Calculated properties

compound  case  method  remark  result
formation of the HfF2Cl⁺/F⁻ ion pair in electron collisions with free HfF3Cl molecules  -  B2GP-PLYP-D3(BJ)//ωB97X-D3(BJ)  not checked against measurements  0 K thermochemical limit for the reaction 11.51 eV
bismuth-doped SiGe (F-43m) with a dopant concentration of 8.7×10²⁰ atoms/cm³ (3.7% of the silicon replaced)  ordered alloy, periodic array of neutral dopants, at the undoped r2SCAN lattice, no spin-orbit coupling  TASK on r2SCAN geometries  not checked against measurements  εF − εc for rigid undoped-host bands at matched electron concentration 0.265 eV; DOS at the Fermi level in the rigid-band approximation (undoped host, same electron density) 5e+21 per eV per cm³
aqueous Si-N bond scission in Si(OH)3-NH2 (a cluster representing silicon nitride) by HF in the presence of H3O⁺  3 further explicit waters, etchant at 1 mol/L, its parts already together, associative path  r2SCAN-D4/SMD//B3LYP-D4  this method missed its lab check  complexation free energy at 25 °C (reactant complex minus separated reactants) -25.4 kJ/mol; ΔG‡(TS1) vs. separated reactants (Si–F formation + H transfer, 25 °C) -14.3 kJ/mol; relative Gibbs energy of the intermediate adduct (25 °C, separated reactants taken as zero) -60.7 kJ/mol; G(TS2) − G(separated reactants) for Si–N bond breaking with H transfer at 25 °C -33.8 kJ/mol; G_rel of the product complex (25 °C, reference: infinitely separated reactants) -106.5 kJ/mol
Cl-doped stepped Rh(211) (one substitutional dopant in the top plane)  Cl relaxes off the site  r2SCAN+rVV10 on rescaled rev-vdW-DF2 geometries  the same calculation in rev-vdW-DF2 missed its lab check on pure metals; the slab may have a lower magnetic state  energy to replace one rhodium atom with chlorine, referred to gaseous HCl less half a molecule of H2 and to solid rhodium -1.34 eV; segregation energy ΔE_seg referenced to a like site 4.5 Å beneath the surface (negative values favour this site) -4.95 eV
gas-phase reaction TeCl(OiPr) → TeCl + OiPr  -  a collision-limit estimate on CCSD(T)//PBE0-D3(BJ)  not checked against measurements; spin-orbit coupling is treated only roughly  log10 of the upper-bound first-order rate constant (s⁻¹) in the high-pressure limit at 200 °C -7.5; log10 of the upper-bound first-order rate constant (s⁻¹) in the high-pressure limit at 300 °C -3.0; log10 of the upper-bound first-order rate constant (s⁻¹) in the high-pressure limit at 400 °C 0.2
LaCl3 surface with (10-10) orientation  reaction La* + 3 Cl* + 2 CH4(g) → La vacancy + LaCl(CH3)2(g) + 2 HCl(g) at a top La atom (originally bonded to 8 Cl), 1.96 nm² cell  ωB97M-V//r2SCAN+rVV10  r2SCAN+rVV10 missed its lab check on which materials etch  ΔE_rxn per atom removed (overall reaction) 10.97 eV
amorphous Ga-Zn oxide (Ga:Zn = 5:1)  O atom (neighbours Ga at 1.86 Å (which has 3 O), Ga at 1.87 Å (4 O), Zn at 2.05 Å (4 O); 2.74 Å from the defect) at an O vacancy (charge +1; the missing O was bonded to 3 Ga; nearest metals Ga at 1.5 Å, Ga at 1.9 Å, Ga at 2.2 Å, Ga at 3.2 Å and Ga at 3.6 Å)  r2SCAN meta-GGA  not checked against measurements; a learned potential made the glass; this form is never the stable one in HSE06  contact hyperfine parameter for O-17 -66.0 MHz; principal ¹⁷O HFCC (smallest in magnitude) -49.0 MHz; intermediate-magnitude principal component of the oxygen-17 hyperfine interaction -50.0 MHz; largest-magnitude principal component of the oxygen-17 hyperfine interaction -99.0 MHz
clean (111) surface of copper  reaction [C2H5O]* + Hf(NMe2)4 → NMe2* + [C2H5O]Hf(NMe2)3 (Hf(NMe2)4 = tetrakis(dimethylamido)hafnium) at a full inhibitor layer of ethanol (bound by EtOH → C2H5O* + ½ H2; 4.7 per nm²), less one molecule per cell,, 1.48 nm² cell, gas at 10 Pa  transition-state theory on optB88-vdW//r2SCAN+rVV10  not checked against measurements; from a constrained structure, not a true saddle; the top may be a constrained point on the way into the layer; with estimated vibrations  log10(net TOF / s⁻¹) at 150 °C, without competing reactions -1.3; log10(net TOF / s⁻¹) at 250 °C, without competing reactions -2.1; log10(net TOF / s⁻¹) at 350 °C, without competing reactions -2.6